First-principles data

| crystal | method | remark | highest phonon wavenumber at q = 0 (without LO–TO splitting) [1/cm] | experimental value |
|---|---|---|---|---|
| tetragonal rutile vanadium(IV) oxide | r2SCAN | without LO-TO splitting | 645 | VO2 (low-temperature phase, P21/c): highest zone-centre phonon 710 cm⁻¹ (infrared-active, E perpendicular to a_m, infrared spectroscopy) |